First-principles data

amorphous In64Sn24Ga12 oxide; r²SCAN+rVV10 (remark: a learned potential made the glass); high-frequency relative permittivity (ε∞) 4.37; ε(0) 15.9
Ga30As21Se49 glass; r²SCAN+rVV10 (remark: a learned potential made the glass); high-frequency relative permittivity (ε∞) 8.44; ε(0) 12.9
(ZnO)0.63(SnO2)0.283(In2O3)0.087 glass; r²SCAN+rVV10 (remark: a learned potential made the glass); high-frequency relative permittivity (ε∞) 4.30; ε(0) 14.6
(SnO2)0.687(In2O3)0.12(Ga2O3)0.084(ZnO)0.108 glass; r²SCAN+rVV10 (remark: a learned potential made the glass); high-frequency relative permittivity (ε∞) 4.27; ε(0) 15.3
(Ta2O5)0.58(Ga2O3)0.42 glass; r²SCAN+rVV10 (remark: a learned potential made the glass); high-frequency relative permittivity (ε∞) 3.90; ε(0) 16.0
Al0.94Mg0.06O0.588N0.588 glass; r²SCAN+rVV10 (remark: a learned potential made the glass); high-frequency relative permittivity (ε∞) 3.53; ε(0) 8.54
amorphous Si86Y14 oxynitride with 72% N; r²SCAN+rVV10 (remark: a learned potential made the glass); high-frequency relative permittivity (ε∞) 3.84; ε(0) 9.63
(Ta2O5)0.94(Al2O3)0.06 glass; r²SCAN+rVV10 (remark: a learned potential made the glass); high-frequency relative permittivity (ε∞) 4.24; ε(0) 19.7
(In2O3)0.429(SnO2)0.343(SiO2)0.229 glass; r²SCAN+rVV10 (remark: a learned potential made the glass); high-frequency relative permittivity (ε∞) 3.99; ε(0) 13.4
(Al2O3)0.361(Y2O3)0.319(HfO2)0.319 glass; r²SCAN+rVV10 (remark: a learned potential made the glass); high-frequency relative permittivity (ε∞) 3.53; ε(0) 14.6
(ZrO2)0.83(Ta2O5)0.17 glass; r²SCAN+rVV10 (remark: a learned potential made the glass); high-frequency relative permittivity (ε∞) 4.63; ε(0) 22.4
(ZnO)0.756(HfO2)0.207(Ga2O3)0.036 glass; r²SCAN+rVV10 (remark: a learned potential made the glass); high-frequency relative permittivity (ε∞) 3.96; ε(0) 14.9
Al0.55Hf0.24Si0.21O1.089N0.424 glass; r²SCAN+rVV10 (remark: a learned potential made the glass); high-frequency relative permittivity (ε∞) 3.59; ε(0) 11.2
(HfO2)0.7(SrO)0.3 glass; r²SCAN+rVV10 (remark: a learned potential made the glass); high-frequency relative permittivity (ε∞) 3.85; ε(0) 17.5
amorphous Si54P29Ba17 oxide; r²SCAN+rVV10 (remark: a learned potential made the glass); high-frequency relative permittivity (ε∞) 2.39; ε(0) 6.12
Ge16As44P7Se33 glass; r²SCAN+rVV10 (remark: a learned potential made the glass); high-frequency relative permittivity (ε∞) 10.1; ε(0) 14.5
(In2O3)0.835(MgO)0.165 glass; r²SCAN+rVV10 (remark: a learned potential made the glass); high-frequency relative permittivity (ε∞) 4.46; ε(0) 16.4
Si0.66Al0.34O0.483N0.898 glass; r²SCAN+rVV10 (remark: a learned potential made the glass); high-frequency relative permittivity (ε∞) 3.62; ε(0) 8.52
Si0.54Mg0.27B0.1Ca0.09O1.098N0.328 glass; r²SCAN+rVV10 (remark: a learned potential made the glass); high-frequency relative permittivity (ε∞) 2.84; ε(0) 7.89
amorphous Al87Si13 oxide; r²SCAN+rVV10 (remark: a learned potential made the glass); high-frequency relative permittivity (ε∞) 2.72; ε(0) 7.88
amorphous Hf41Zr39Al20 oxide; r²SCAN+rVV10 (remark: a learned potential made the glass); high-frequency relative permittivity (ε∞) 4.26; ε(0) 20.1
(B2O3)0.438(P2O5)0.215(SiO2)0.347 glass; r²SCAN+rVV10 (remark: a learned potential made the glass); high-frequency relative permittivity (ε∞) 2.27; ε(0) 4.21
(SnO2)0.52(ZnO)0.48 glass; r²SCAN+rVV10 (remark: a learned potential made the glass); high-frequency relative permittivity (ε∞) 4.23; ε(0) 14.3
(Ta2O5)0.661(Bi2O3)0.125(TiO2)0.214 glass; r²SCAN+rVV10 (remark: a learned potential made the glass); high-frequency relative permittivity (ε∞) 4.56; ε(0) 23.3
amorphous Al61Zr39 oxide; r²SCAN+rVV10 (remark: a learned potential made the glass); high-frequency relative permittivity (ε∞) 3.64; ε(0) 14.5
amorphous Si50K30P15Na5 oxide; r²SCAN+rVV10 (remark: a learned potential made the glass); high-frequency relative permittivity (ε∞) 2.16; ε(0) 5.69
Si0.89Al0.11O0.993N0.635 glass; r²SCAN+rVV10 (remark: a learned potential made the glass); high-frequency relative permittivity (ε∞) 2.97; ε(0) 6.36
(SiO2)0.63(CaO)0.37 glass; r²SCAN+rVV10 (remark: a learned potential made the glass); high-frequency relative permittivity (ε∞) 2.55; ε(0) 7.24
Si0.95Al0.05O1.136N0.559 glass; r²SCAN+rVV10 (remark: a learned potential made the glass); high-frequency relative permittivity (ε∞) 2.79; ε(0) 5.64
(Al2O3)0.205(TiO2)0.157(TeO2)0.639 glass; r²SCAN+rVV10 (remark: a learned potential made the glass); high-frequency relative permittivity (ε∞) 4.03; ε(0) 16.6
(HfO2)0.452(Ta2O5)0.13(TeO2)0.418 glass; r²SCAN+rVV10 (remark: a learned potential made the glass); high-frequency relative permittivity (ε∞) 4.28; ε(0) 18.1
amorphous N31H26Si23C20 at 2.621 g/cm³; r²SCAN+rVV10 (remark: a learned potential made the glass); high-frequency relative permittivity (ε∞) 4.37; ε(0) 7.80